Computed values

compound & theory & energy relative to the initial configuration [eV] \\
\hline
GaSb: GaSb with 2 Si added, and 1 Ga and 2 Sb removed, in charge state −2, structure 9f81c2 & PBEsol & -0.78 \\